Calculated properties

Within DFT (r2SCAN), a rhodium-for-cobalt substitution (site 1 of 3) in monoclinic UCo₃ (space group C2/m) (1 out of 27) is found to have a mean density of states in a window of roughly ±0.4 eV centred on EF of 1.473 states/eV per atom.
Within DFT (PBEsol), YCuC (space group P42/mmc) is found to have a mean density of states in a window of roughly ±0.4 eV centred on EF of 0.381 states/eV per atom.
Within hybrid DFT (HSE06), orthorhombic Cr₃Pt₅ (space group Cmmm) is found to have a mean density of states in a window of roughly ±0.4 eV centred on EF of 0.518 states/eV per atom, a spin polarization ratio near the Fermi energy of 51.44 % and a maximum local spin moment of 3.497 Bohr magnetons.
hexagonal Ti₅Ta (space group P6̄2m) was studied in DFT (r2SCAN), where its mean density of states in a window of roughly ±0.4 eV centred on EF equals 1.319 states/eV per atom.
Au substituting for Rh (next to 12 Nb and 2 Rh) in Nb13Rh3 (space group Amm2) (1 in 6) was studied in BLYP, where its mean density of states in a window of roughly ±0.4 eV centred on EF equals 0.878 states/eV per atom.
rhombohedral Ca₃PtNi₈ (space group R3̄m) was studied in r2SCAN+rVV10, where its mean density of states in a window of roughly ±0.4 eV centred on EF equals 0.820 states/eV per atom, its spin polarization ratio near the Fermi energy equals -49.89 % and its maximum local spin moment equals 0.521 Bohr magnetons.
Within DFT (PBEsol), Pb substituting for Ru in Ru2B3 (space group P63/mmc) (1 in 16) is found to have a mean density of states in a window of roughly ±0.4 eV centred on EF of 0.289 states/eV per atom.
Within DFT (r2SCAN), monoclinic Y₅Pt₄ (space group C2/m) is found to have a mean density of states in a window of roughly ±0.4 eV centred on EF of 0.679 states/eV per atom.
Within DFT (r2SCAN), a zinc-for-indium substitution in tetragonal Hf₂Nb₂In (space group I4/mmm) (1 out of 5) is found to have a mean density of states in a window of roughly ±0.4 eV centred on EF of 0.851 states/eV per atom.
A neutral Zr interstitial in ScZr4N (space group P-1) (36-atom cell) was studied in hybrid DFT (HSE06), where its mean density of states in a window of roughly ±0.4 eV centred on EF equals 0.582 states/eV per atom.
A neutral O interstitial in Ag6Cu5Al (space group Amm2) (36-atom cell) was studied in DFT (r2SCAN), where its mean density of states in a window of roughly ±0.4 eV centred on EF equals 0.273 states/eV per atom.
Within TM, tetragonal Sn₅Ge₇ (space group P4̄m2) is found to have a mean density of states in a window of roughly ±0.4 eV centred on EF of 0.096 states/eV per atom.
cubic CrIr₃ (space group Pm3̄m) was studied in hybrid DFT (HSE06), where its mean density of states in a window of roughly ±0.4 eV centred on EF equals 0.514 states/eV per atom, its spin polarization ratio near the Fermi energy equals 35.73 % and its maximum local spin moment equals 2.920 Bohr magnetons.
Within BEEF-vdW, tetragonal RuPt (space group P4/nmm) is found to have a mean density of states in a window of roughly ±0.4 eV centred on EF of 0.986 states/eV per atom.
Within r2SCAN+SOC, triclinic V₈GaC₄ (space group P1̄) is found to have a mean density of states in a window of roughly ±0.4 eV centred on EF of 0.644 states/eV per atom.
A silver-for-palladium substitution in trigonal Ca₆Pd₂Ge (space group P31m) (1 out of 6) was studied in DFT (r2SCAN), where its mean density of states in a window of roughly ±0.4 eV centred on EF equals 0.552 states/eV per atom.
A neutral zirconium antisite on the zinc site in tetragonal Zr₃PdZn₂ (space group P4/mmm) (supercell of 24 atoms) was studied in HSEsol, where its mean density of states in a window of roughly ±0.4 eV centred on EF equals 0.642 states/eV per atom.
Within DFT (PBEsol), tetragonal VTaO₄ (space group I4₁md) is found to have a mean density of states in a window of roughly ±0.4 eV centred on EF of 0.355 states/eV per atom, a spin polarization ratio near the Fermi energy of 94.01 % and a maximum local spin moment of 1.496 Bohr magnetons.
AlNbCN (space group P3m1) was studied in N12, where its mean density of states in a window of roughly ±0.4 eV centred on EF equals 0.177 states/eV per atom.
A neutral H interstitial in Zr3Ni4Ge2Si2 (space group C2/m) (33-atom cell) was studied in hybrid DFT (HSE06), where its mean density of states in a window of roughly ±0.4 eV centred on EF equals 0.278 states/eV per atom.
hexagonal Mo₂Ru₃Co₃ (space group P6̄m2) was studied in DFT (r2SCAN), where its mean density of states in a window of roughly ±0.4 eV centred on EF equals 0.842 states/eV per atom.
Zn substituting for V in A15 V3Pd (space group Pm-3n) (16.7% Zn) was studied in MVS, where its mean density of states in a window of roughly ±0.4 eV centred on EF equals 1.004 states/eV per atom.
orthorhombic Ni₃Cu₃Sn₂ (space group Pmmm) was studied in hybrid DFT (HSE06), where its mean density of states in a window of roughly ±0.4 eV centred on EF equals 0.348 states/eV per atom.
Within r2SCAN+D3(BJ)-ATM, a neutral indium antisite on the scandium site in rhombohedral Sc₃Ag₃InSe₈ (space group R3̄m) (supercell of 30 atoms) is found to have a mean density of states in a window of roughly ±0.4 eV centred on EF of 0.409 states/eV per atom.